Hf4AuGeN2 (P-6m2), (11-20) surface, 6.4 Å film; HSE (remark: doubtful: it includes the strain energy of another functional's geometry); surface energy: 1.8 J/m2
Sn<sub>4</sub>Cu<sub>2</sub>Ni (C2/m), (001) surface, 10.3-Å-thick slab; HSEsol (remark: doubtful: it includes the strain energy of another functional's geometry); surface energy: 0.8 J/m2
Sn<sub>2</sub>Ga<sub>3</sub>AgCa<sub>3</sub> (P-62m), (10-10) surface, 18.8-Å-thick slab; MS-B86bl (remark: doubtful: it includes the strain energy of another functional's geometry); surface energy: 0.7 J/m2
PdCo<sub>6</sub> (R-3m), (11-20) surface, 6.3-Å-thick slab; PET-OMat-S (machine-learned potential); surface energy: 2.1 J/m2
Nb<sub>2</sub>CuO<sub>6</sub> (P-1), (100) surface, 3.6-Å-thick slab; r²SCAN+D3(BJ) (remark: not the ground state; doubtful: it includes the strain energy of another functional's geometry); surface energy: 0.8 J/m2
Al<sub>2</sub>MoTi<sub>3</sub> (P-3m1), (10-10) surface, 11.6-Å-thick slab; DFT-LDA (remark: doubtful: it includes the strain energy of another functional's geometry); surface energy: 2.6 J/m2
orthorhombic PtSi, (110) surface, 7.6-Å-thick slab; r²SCAN+SOC (remark: doubtful: it includes the strain energy of another functional's geometry); surface energy: 1.5 J/m2
BiNbZr<sub>2</sub> (P4/mmm), (110) surface, 12.9-Å-thick slab; AM05 (remark: doubtful: it includes the strain energy of another functional's geometry); surface energy: 1.4 J/m2
Nb<sub>2</sub>Li<sub>2</sub>Se<sub>3</sub>S (P3m1), (11-20) surface, 5.2-Å-thick slab; r²SCAN+D3(BJ)-ATM; surface energy: 1.3 J/m2
Ca<sub>2</sub>NH (R-3m), (11-20) surface, 14.1-Å-thick slab; HSE; surface energy: 1.2 J/m2
Zr2O (P42/mnm), (001) surface, 8.1 Å film; r²SCAN; surface energy: 1.9 J/m2
rutile-type CrO<sub>2</sub>, (100) surface, 4.4-Å-thick slab; GGA-PBEsol; surface energy: 1.1 J/m2
GaZn<sub>2</sub>Ir<sub>3</sub> (Cmmm), (010) surface, 12.7-Å-thick slab; r²SCAN; surface energy: 2.1 J/m2
ZnHg<sub>2</sub>Te<sub>3</sub> (Cc), (010) surface, 13.5-Å-thick slab; r²SCAN+SOC (remark: doubtful: it includes the strain energy of another functional's geometry); surface energy: 0.2 J/m2
GaInNi<sub>4</sub>Zr<sub>2</sub> (P-3m1), (11-20) surface, 10.4-Å-thick slab; HSE (remark: doubtful: it includes the strain energy of another functional's geometry); surface energy: 1.9 J/m2
TaZrC<sub>2</sub> (P4/nmm), (100) surface, 9.6-Å-thick slab; MS1 (remark: doubtful: it includes the strain energy of another functional's geometry); surface energy: 3.1 J/m2
In<sub>2</sub>Ta<sub>3</sub>Se<sub>6</sub> (R32), (10-11) surface, 10.1-Å-thick slab; PET-OMat-S (machine-learned potential); surface energy: 0.7 J/m2
CuNi (Pnma), (100) surface, 3.5-Å-thick slab; r²SCAN (remark: doubtful); surface energy: 2.1 J/m2
Al<sub>2</sub>Cr<sub>3</sub>WC<sub>2</sub> (P3m1), (11-20) surface, 7.2-Å-thick slab; PET-OMat-S (machine-learned potential); surface energy: 2.5 J/m2
Cu2NiO3 (Pmmn), (010) surface, 4.7 Å film; DFT-LDA (remark: not the ground state; doubtful: it includes the strain energy of another functional's geometry); surface energy: 1.0 J/m2
MgZrIrAl (F-43m), (110) surface, 11.3 Å film; r²SCAN; surface energy: 1.7 J/m2
CuAg<sub>4</sub> (C2/c), (001) surface, 6.9-Å-thick slab; r²SCAN+rVV10 (remark: doubtful: it includes the strain energy of another functional's geometry); surface energy: 1.2 J/m2
RbCaCl3 (P4/mbm), (101) surface, 8.7 Å film; PET-OMat-S (machine-learned potential); surface energy: 0.3 J/m2
CaBaLi<sub>2</sub>P<sub>2</sub> (P-3m1), (11-20) surface, 11.0-Å-thick slab; r²SCAN; surface energy: 0.8 J/m2